According to HSE06, gallium nitride (No. 223) has a net magnetic moment of 0.00 μB/atom.